{"compound": "Y₆In₂N", "space_group": "Fm3̄m", "method": "r2SCAN+rVV10", "calculated density [g cm⁻³]": 5.69, "energy above the convex hull of competing phases [meV per atom]": 61, "E_coh [eV atom⁻¹]": 4.80, "density of states at the Fermi level [per eV per atom]": 0.76}
{"compound": "Li10Ca4CdSi5S20", "space_group": "I222", "method": "r2SCAN+rVV10", "calculated density [g cm⁻³]": 2.46, "E_coh [eV atom⁻¹]": 4.23}
{"compound": "WSi₂P₄", "space_group": "R3m", "method": "r2SCAN", "calculated density [g cm⁻³]": 4.52, "E_coh [eV atom⁻¹]": 4.72}
{"compound": "TaNi₂Ir", "space_group": "Cmcm", "method": "r2SCAN", "calculated density [g cm⁻³]": 15.68, "energy above the convex hull of competing phases [meV per atom]": -18, "E_coh [eV atom⁻¹]": 6.56, "density of states at the Fermi level [per eV per atom]": 0.28}
{"compound": "La₃InO₆", "space_group": "Cmc2₁", "method": "r2SCAN", "calculated density [g cm⁻³]": 6.33, "energy above the convex hull of competing phases [meV per atom]": 29, "E_coh [eV atom⁻¹]": 6.33}
{"compound": "Pt₂ZrIn", "space_group": "P6₃/mmc", "method": "r2SCAN", "calculated density [g cm⁻³]": 13.21, "energy above the convex hull of competing phases [meV per atom]": 10, "E_coh [eV atom⁻¹]": 5.82, "density of states at the Fermi level [per eV per atom]": 0.52}
{"compound": "Cu₂NiO₄", "space_group": "C2/m", "method": "r2SCAN", "calculated density [g cm⁻³]": 5.82, "energy above the convex hull of competing phases [meV per atom]": 85, "E_coh [eV atom⁻¹]": 4.15, "density of states at the Fermi level [per eV per atom]": 0.36}
{"compound": "Sr₁₂CoMo₁₁O₄₈", "space_group": "C2", "method": "r2SCAN+U", "calculated density [g cm⁻³]": 4.64, "energy above the convex hull of competing phases [meV per atom]": 31}
{"compound": "low-temperature Ni₃Sn₂", "method": "r2SCAN", "calculated density [g cm⁻³]": 9.25, "energy above the convex hull of competing phases [meV per atom]": -15, "E_coh [eV atom⁻¹]": 4.31, "density of states at the Fermi level [per eV per atom]": 0.58}
{"compound": "BiBe31InTe31", "space_group": "R3m", "method": "r2SCAN", "calculated density [g cm⁻³]": 5.11, "energy above the convex hull of competing phases [meV per atom]": 21, "E_coh [eV atom⁻¹]": 3.44}
{"compound": "BaHf₆N₉", "space_group": "R3̄", "method": "r2SCAN", "calculated density [g cm⁻³]": 8.81, "E_coh [eV atom⁻¹]": 6.90, "density of states at the Fermi level [per eV per atom]": 0.361}
{"compound": "LiCuGaAlS₄", "space_group": "I4̄", "method": "r2SCAN", "calculated density [g cm⁻³]": 3.22, "energy above the convex hull of competing phases [meV per atom]": 13, "E_coh [eV atom⁻¹]": 4.05}
{"compound": "NiAs-type aluminum arsenide", "space_group": "P6₃/mmc", "method": "r2SCAN", "calculated density [g cm⁻³]": 4.68, "energy above the convex hull of competing phases [meV per atom]": 318, "E_coh [eV atom⁻¹]": 3.54, "density of states at the Fermi level [per eV per atom]": 0.14, "experimental value": "AlAs (phase not stated): density 3760 kg/m³, or 3.76 g/cm³ (4 K); AlAs (zincblende, F-43m): cohesive energy 179 kcal/mol"}
{"compound": "V₈O₆(OH)₁₀S", "space_group": "P1̄", "method": "r2SCAN", "calculated density [g cm⁻³]": 3.54, "E_coh [eV atom⁻¹]": 5.01}
{"compound": "Cu₂Mg₁₁Zn₁₅Te₂₇", "space_group": "R3m", "method": "r2SCAN", "calculated density [g cm⁻³]": 4.87, "energy above the convex hull of competing phases [meV per atom]": 41, "E_coh [eV atom⁻¹]": 2.70}
{"compound": "NaBaSr₂CuSc₂O₅Te₂", "space_group": "Cmme", "method": "r2SCAN", "calculated density [g cm⁻³]": 5.29, "energy above the convex hull of competing phases [meV per atom]": 56, "E_coh [eV atom⁻¹]": 5.31}
{"compound": "Li₂(NH₃)₂Te", "space_group": "C2/m", "method": "vdW-DF3-opt2", "calculated density [g cm⁻³]": 2.20, "energy above the convex hull of competing phases [meV per atom]": 13}
{"compound": "Dy₂NF₂", "space_group": "P3̄m1", "method": "r2SCAN+rVV10", "calculated density [g cm⁻³]": 9.17, "energy above the convex hull of competing phases [meV per atom]": 97, "density of states at the Fermi level [per eV per atom]": 0.22}
{"compound": "Nb₇In₂C₆", "space_group": "R3̄m", "method": "r2SCAN", "calculated density [g cm⁻³]": 7.88, "energy above the convex hull of competing phases [meV per atom]": 15, "E_coh [eV atom⁻¹]": 6.95, "density of states at the Fermi level [per eV per atom]": 0.29}
{"compound": "MgHf₁₂N₆S₁₂", "space_group": "P3̄1m", "method": "r2SCAN", "calculated density [g cm⁻³]": 8.28, "energy above the convex hull of competing phases [meV per atom]": 75, "E_coh [eV atom⁻¹]": 6.37, "density of states at the Fermi level [per eV per atom]": 0.36}
{"compound": "OsBeSi", "space_group": "Pnma", "method": "r2SCAN", "calculated density [g cm⁻³]": 11.02, "energy above the convex hull of competing phases [meV per atom]": 219, "E_coh [eV atom⁻¹]": 5.82, "density of states at the Fermi level [per eV per atom]": 0.24}
{"compound": "Sr6HfO8", "space_group": "Fm-3m", "method": "r2SCAN", "calculated density [g cm⁻³]": 5.31, "energy above the convex hull of competing phases [meV per atom]": 24, "E_coh [eV atom⁻¹]": 5.83}
{"compound": "K₃Sc₈S₁₂", "space_group": "P2/m", "method": "r2SCAN", "calculated density [g cm⁻³]": 2.82, "E_coh [eV atom⁻¹]": 5.14, "density of states at the Fermi level [per eV per atom]": 0.293}
{"compound": "Ag₇Bi₈As₉", "space_group": "Pm", "method": "r2SCAN+rVV10", "calculated density [g cm⁻³]": 8.82, "energy above the convex hull of competing phases [meV per atom]": 31, "E_coh [eV atom⁻¹]": 2.92, "density of states at the Fermi level [per eV per atom]": 0.12}
{"compound": "Ra₂NiPtO₆", "space_group": "P3̄m1", "method": "r2SCAN+U", "calculated density [g cm⁻³]": 8.84}
{"compound": "yttrium monoiodide", "space_group": "P6̄m2", "method": "r2SCAN", "calculated density [g cm⁻³]": 6.10, "energy above the convex hull of competing phases [meV per atom]": 174, "E_coh [eV atom⁻¹]": 3.63, "density of states at the Fermi level [per eV per atom]": 0.10}
{"compound": "Rb₂AgPbBiTe₄", "space_group": "P3m1", "method": "r2SCAN+rVV10", "calculated density [g cm⁻³]": 6.14, "energy above the convex hull of competing phases [meV per atom]": 14, "E_coh [eV atom⁻¹]": 2.94, "density of states at the Fermi level [per eV per atom]": 0.01}
{"compound": "beryllium fluoride", "space_group": "C2/m", "method": "r2SCAN+rVV10", "calculated density [g cm⁻³]": 1.57, "energy above the convex hull of competing phases [meV per atom]": 32, "E_coh [eV atom⁻¹]": 5.38, "experimental value": "BeF2 (amorphous, vitreous): density 2 g/cm³; BeF2 (phase not stated): cohesive energy 1502 kJ/mol, or 5.189 eV per atom (atomization energy of the solid, per formula unit)"}
{"compound": "BaZr₄N₆", "space_group": "C2/c", "method": "r2SCAN", "calculated density [g cm⁻³]": 5.68, "E_coh [eV atom⁻¹]": 6.61}
{"compound": "LiZr₂Ge₂PS", "space_group": "P4/nmm", "method": "r2SCAN", "calculated density [g cm⁻³]": 5.56, "energy above the convex hull of competing phases [meV per atom]": 98, "E_coh [eV atom⁻¹]": 4.95, "density of states at the Fermi level [per eV per atom]": 0.17}
{"compound": "KTi6Ru6Al2Bi2", "space_group": "P-4m2", "method": "r2SCAN", "calculated density [g cm⁻³]": 7.50, "energy above the convex hull of competing phases [meV per atom]": 43, "E_coh [eV atom⁻¹]": 5.31, "density of states at the Fermi level [per eV per atom]": 0.36}
{"compound": "RbLa₇Cu₁₆O₃₂", "space_group": "P2", "method": "r2SCAN+U", "calculated density [g cm⁻³]": 6.29, "energy above the convex hull of competing phases [meV per atom]": 28}